Simulation summary

We ran r2SCAN ΔSCF on a Ga atom (neighbours O at 1.86, 1.90 and 1.99 Å; H at 1.57 Å; nearest metal Ga at 3.06 Å; 1.57 Å from the defect) at an O vacancy holding two H (charge 0; as two H on metals; the missing O was bonded to 3 Ga; nearest metals Ga at 1.6 Å, Ga at 2.2 Å, Ga at 3.1 Å, Zn at 3.2 Å and Ga at 3.3 Å) in amorphous gallium-zinc oxide (2:1 Ga:Zn) (remark: not checked against measurements; a learned potential made the glass) and found that its E_B(Ga 2p) − ⟨E_B(Ga 2p, defect-free film)⟩ is 0.06 eV.
We ran LAK ΔSCF on r2SCAN geometries on a Ga atom (neighbours O at 1.79, 1.85 and 1.89 Å; H at 1.61 Å; nearest metal Ga at 2.99 Å; 1.61 Å from the defect) at an O vacancy holding one H (charge +1; as H on metal; the missing O was bonded to 1 In, 1 Ga and 2 Zn; nearest metals Ga at 1.9 Å, Zn at 2.3 Å, Zn at 2.4 Å, In at 2.5 Å and Zn at 3.2 Å) in amorphous form of InGaZnO₄ (remark: not checked against measurements; a learned potential made the glass; without the cell's charged background, about 0.2 eV higher per unit of positive charge) and found that its E_B(Ga 2p) − ⟨E_B(Ga 2p, defect-free film)⟩ is -0.10 eV.
When the (Gaᵢ + As_N) complex in GaN (charge +1, atom: Ga with 2 N at 1.96 to 1.97 Å, 3 Ga at 2.15 to 2.67 Å and 1 As at 2.43 Å, part of the defect) is calculated with HSE06 ΔSCF on r2SCAN geometries (remark: such values missed their lab check, which had only other elements), the Ga 2p binding energy shift with respect to the pristine bulk is 0.44 eV.
We ran LAK ΔSCF on r2SCAN geometries on a Ga atom (neighbours O at 1.77, 1.78 and 1.83 Å; nearest metal Ga at 2.90 Å; 2.96 Å from the defect) at an O vacancy (charge +2; the missing O was bonded to 1 In, 1 Ga and 2 Zn; nearest metals Zn at 2.4 Å, In at 2.5 Å, Zn at 2.7 Å, Zn at 2.9 Å and Ga at 3.0 Å) in amorphous mixed oxide of indium, gallium and zinc in the atomic proportions 1:1:2 (remark: not checked against measurements; a learned potential made the glass; includes a lasting rearrangement of the glass; without the cell's charged background, about 0.2 eV higher per unit of positive charge) and found that its E_B(Ga 2p) − ⟨E_B(Ga 2p, defect-free film)⟩ is 1.03 eV.
We ran r2SCAN ΔSCF on a Ga atom (neighbours O at 1.86, 1.90 and 1.91 Å; H at 1.59 Å; nearest metal Zn at 2.90 Å; 1.59 Å from the defect) at an O vacancy holding two H (charge +2; as one H on metal and a hydroxyl; the missing O was bonded to 1 Ga and 3 Zn; nearest metals Ga at 1.8 Å, Zn at 2.1 Å, Zn at 2.3 Å, Zn at 2.8 Å and Zn at 3.3 Å) in amorphous In-Ga-Zn oxide (In:Ga:Zn = 1:3:6) (remark: not checked against measurements; a learned potential made the glass; the structure isn't a minimum in HSE06; without the cell's charged background, about 0.2 eV higher per unit of positive charge) and found that its E_B(Ga 2p) − ⟨E_B(Ga 2p, defect-free film)⟩ is 0.39 eV.
When As on Si's site next to Ga on Si's site in diamond cubic Si in Fd-3m (charge 0, atom: Ga with 3 Si at 2.38 Å and 1 As at 2.49 Å, part of the defect) is calculated with HSE06 ΔSCF on r2SCAN geometries (remark: such values missed their lab check, which had only other elements; one k-point can split like atoms by about 0.3 eV), the ΔE_B(Ga 2p) relative to Ga_Si (q = -1) is 0.72 eV.
When a Ga atom (neighbours O at 1.92, 1.95, 1.97, 1.99, 2.10 and 2.32 Å; nearest metal Ga at 3.13 Å) in amorphous indium-gallium oxide (1:5 In:Ga) (non-defective cell, melt-quench realization 2) is calculated with r2SCAN ΔSCF (remark: not checked against measurements; a learned potential made the glass), the E_B(Ga 2p) − ⟨E_B(Ga 2p, defect-free film)⟩ is 0.30 eV.
We ran PBEsol ΔSCF on HSE06 geometries on a Ga atom (bonded to 3 N at 1.87 to 1.89 Å; 2.7 Å from the defect's centre; 1.1 Å into the GaN from the interface at the Ga face (0001) of GaN) at an N vacancy (charge +1; 1.5 Å into the amorphous Si3N4 from the interface at the Ga face (0001) of GaN) in a stack of Si₃N₄ on polar-face GaN (remark: atoms' shifts narrowly missed their lab check; one small model of the interface; a bond of the stack has broken) and found that its Ga 2p core-level shift (CLS) referenced to the same atom in the defect-free cell is 0.68 eV, its Ga 2p core-level shift in the initial-state approximation, with respect to the same atom in the absence of the defect is 0.87 eV and its Ga 2p ΔBE, final-state part (with defect minus without, same atom) is -0.19 eV.
We ran r2SCAN ΔSCF on a Ga atom (neighbours O at 1.87, 1.88, 1.90 and 1.98 Å; nearest metal Zn at 3.05 Å) in amorphous mixed oxide of indium, gallium and zinc in the atomic proportions 4:1:1 (non-defective cell, melt-quench realization 1) (remark: not checked against measurements; a learned potential made the glass) and found that its E_B(Ga 2p) − ⟨E_B(Ga 2p, defect-free film)⟩ is 0.34 eV.
We ran PBEsol ΔSCF on HSE06 geometries on a Ga atom (bonded to 3 N at 1.98 to 2.01 Å; 0.0 Å from the defect's centre; 0.6 Å into the GaN from the interface at the Ga face (0001) of GaN) at a Ga dangling bond (backed by three N) (charge 0; spin moment 1 μB; 0.6 Å into the GaN from the interface at the Ga face (0001) of GaN) in a stack of SiO₂ on polar-face GaN (remark: atoms' shifts narrowly missed their lab check; one small model of the interface; the mean of any spin-split line) and found that its Ga 2p binding energy shift referenced to the average in the interior of defect-free GaN is -0.29 eV.
When a Ga atom (neighbours O at 1.81, 1.83 and 1.92 Å; H at 1.60 Å; nearest metal Ga at 3.06 Å; 1.6 Å from the defect) at an O vacancy holding two H (charge +2; as one H on metal and a hydroxyl; the missing O was bonded to 2 In and 2 Ga; nearest metals Ga at 2.0 Å, In at 2.2 Å, Ga at 2.2 Å, In at 2.7 Å and Ga at 3.4 Å) in amorphous In-Ga oxide (In:Ga = 3:1) is calculated with r2SCAN ΔSCF (remark: not checked against measurements; a learned potential made the glass; without the cell's charged background, about 0.2 eV higher per unit of positive charge), the E_B(Ga 2p) − ⟨E_B(Ga 2p, defect-free film)⟩ is 0.52 eV.
When a Ga atom (neighbours O at 1.80, 1.83, 1.86 and 1.89 Å; nearest metal Ga at 3.13 Å; 2.51 Å from the defect) at interstitial H (charge +1; as a hydroxyl; nearest metals Ga at 2.5 Å, In at 2.7 Å, In at 3.0 Å, In at 3.3 Å and Zn at 3.5 Å) in amorphous mixed oxide of indium, gallium and zinc in the atomic proportions 2:1:1 is calculated with HSE06 ΔSCF on r2SCAN geometries (remark: not checked against measurements; a learned potential made the glass; without the cell's charged background, about 0.2 eV higher per unit of positive charge), the E_B(Ga 2p) − ⟨E_B(Ga 2p, defect-free film)⟩ is 0.56 eV.